Compound & Space group & Case & Method & Remark & Result \\
\hline
gas-phase dissociative electron attachment e⁻ + MoCl3(NEtMe) → MoCl3⁻ + NEtMe & - & - & PBE0-D3(BJ)//ωB97X-D3(BJ) & not checked against measurements & thermodynamic threshold (T = 0 K) 0.44 eV \\
decomposition of adsorbed MoO(OH)Br$_2$ to adsorbed MoOBr$_2$ and adsorbed OH on the Mo(111) surface & - & - & RPBE//rev-vdW-DF2 & - & forward activation barrier from the adsorbed reactant 0.20 eV \\
gaseous Mo(OMe)3 & - & name: trimethoxomolybdenum & PBE0-D3(BJ)//ωB97X-D3(BJ) & not checked against measurements & vertical ionization potential 7.67 eV; electron affinity (vertical) 0.19 eV; electron affinity (adiabatic) 0.28 eV; anion vertical detachment energy 0.36 eV \\
α-quartz silicon dioxide & P3$_2$21 & substitutional nitrogen on the oxygen site neighboring substitutional germanium on the silicon site, charge 0, spin 1/2, about C1 symmetry, nucleus: O with 1 Si at 1.61 Å and 1 Ge at 1.73 Å, 2.84 Å from the atom with the most spin & HSE06 & - & smallest-magnitude principal value of the ¹⁷O hyperfine tensor -5.09 MHz; oxygen-17 hyperfine interaction tensor eigenvalue with the middle absolute value -5.18 MHz; largest-magnitude principal value of the ¹⁷O hyperfine tensor -15.2 MHz; core-polarization contribution to the ¹⁷O isotropic hyperfine coupling constant 2.34 MHz \\
monolayer WSe$_2$ with an adsorbed Ir_3 cluster & - & unreacted with the surface & r²SCAN+rVV10 & this method missed its lab check; the flat form isn't level & energy of the heaped or upright form less the flat-lying form -0.66 eV \\
InAs (F-43m) with Sn replacing 3.12% of the In atoms (5.6×10²⁰ cm⁻³) & - & periodic array of neutral dopants, at the undoped r2SCAN+rVV10 lattice, no spin-orbit coupling & TASK on r²SCAN geometries & the same calculation in HSE06 missed its lab check & computed doping-induced band gap change between the host-like band edges -0.081 eV \\
intermetallic IrAl & Pm-3m & sulfur trapped by the iridium vacancy & RPBE on rescaled r²SCAN geometries & not checked against measurements; the real crystal is probably full of vacancies, unlike this ideal one; the small cell strains the interstitial, raising its energy & log₁₀(N$_{vac}$/N$_{host}$) for a trapped S fraction of 0.5 at T = 100 °C -45.8; log₁₀(N$_{vac}$/N$_{host}$) for a trapped S fraction of 0.5 at T = 400 °C -25.6; log₁₀(N$_{vac}$/N$_{host}$) for a trapped S fraction of 0.5 at T = 800 °C -16.3 \\
bare Co(0001) & - & ordered monolayer of the sulfonic acid C4H10O3S (R-SO3H → RSO3* + ½ H2, R = butyl), 3.17 molecules per nm², 1 per cell & rev-vdW-DF2 & not checked against measurements; uncertain by about 0.2 μB & coating-induced spin moment change of the ferromagnetic slab 0.0 μB per molecule \\
clean (10-10)-oriented GaN with a lone indium atom in the closest of the like top-layer sites not bonded to the reaction site & - & reaction NH3(g) → NH2* + H* (dissociative adsorption; NH2 goes to the Ga atom and H to the N atom) at two bonded surface atoms (bare Ga and bare N), 1.32 nm² cell & RPBE//r²SCAN+rVV10 & r2SCAN+rVV10 missed its lab check on barriers & saddle-point energy relative to the separated reactants -0.17 eV; reverse activation energy 1.77 eV \\
wurtzite gallium(III) nitride & P6$_3$mc & nitrogen interstitial neighboring substitutional silicon on the gallium site, charge 0, Cs symmetry, local vibrational mode: the 11th highest of 11, in a phonon gap & r²SCAN & - & fraction of the mode's kinetic energy on an N atom 1.79 Å from the defect's Si (larger fraction of 2 such atoms) 0.03; fraction of the mode's kinetic energy on an N atom 1.79 Å from the defect's Si (smaller fraction of 2 such atoms) 0.03; angle of the mode eigenvector to the crystallographic c axis at the defect's silicon atom 48 degrees \\
cobalt disilicide (CoSi$_2$) & Fm-3m & (331)-oriented surface, outer planes as cut: Co/Si/Si/Co at depths of 0.0/0.3/0.9/1.2 Å & optB88-vdW//rev-vdW-DF2 & not checked against measurements & γ$_{surf}$ (at mid-range chemical potentials) 2.20 J/m^2 \\
P42/nmc-phase Hf$_{0.5}$Zr$_{0.5}$O$_2$ whose cation sites are 6.25% Sm and whose O sites are 1.56% vacant, the vacancies compensating the dopant & - & stress-free, one quasi-random Hf15Zr15Sm2O63 cell & r²SCAN+rVV10 & the tetragonal cell is distorted, and is tetragonal only on average & ECN(Sm) 7.8; mean interatomic distance from Sm to its bonded neighbors 2.373 angstrom; ECN(Hf) 6.5; mean interatomic distance from Hf to its bonded neighbors 2.125 angstrom; ECN(Zr) 6.8; mean interatomic distance from Zr to its bonded neighbors 2.158 angstrom \\
reaction of MoF$_6$ with HCOOH to form Mo(HCOO)F$_5$ and HF in the gas phase & - & - & transition-state theory with Eckart tunneling on CCSD(T)//ωB97X-D3(BJ) (ωB97X-V for some structures) & the same calculation in ωB97M-V missed its lab check on rates; its basis overbinds saddles with such heavy atoms, so the barrier is probably too low & log10 k at 100 °C (high-pressure limit, k in cm³ molecule⁻¹ s⁻¹) -20.0; log10 k at 200 °C (high-pressure limit, k in cm³ molecule⁻¹ s⁻¹) -18.7; log10 k at 300 °C (high-pressure limit, k in cm³ molecule⁻¹ s⁻¹) -17.8; log10 k at 400 °C (high-pressure limit, k in cm³ molecule⁻¹ s⁻¹) -17.2 \\
vacancy-compensated Al-doped ZrO$_2$ in the antipolar Pbca structure, 6.25% Al on cation sites, 1.56% V_O on O sites & - & clamped to the polar phase's (111) plane at -2% biaxial strain, in its own lowest orientation, one quasi-random Zr30Al2O63 cell & PBEsol & not checked against measurements & short lattice constant of the pseudocubic cell 4.999 angstrom; intermediate pseudocubic lattice parameter 5.042 angstrom; longest pseudocubic lattice constant 5.180 angstrom \\
4H-silicon carbide & - & vacant carbon site neighboring substitutional titanium on the silicon site, on the hexagonal site of C and the quasi-cubic site of Si, net spin 1 μB at charge -1 and 0 μB at charge -2 & DD-r²SCAN & - & (-2/-1) CTL above the VBM 2.60 eV; (-2/-1) CTL below the CBM 0.90 eV \\
γ-indium monoselenide & - & magnesium interstitial & HSE06 + a hydrogenic model with r²SCAN's band mass & a lower state may be missing; this method missed its lab check & (+1/+2) CTL above the VBM 1.08 eV; (+1/+2) CTL below the CBM 0.08 eV \\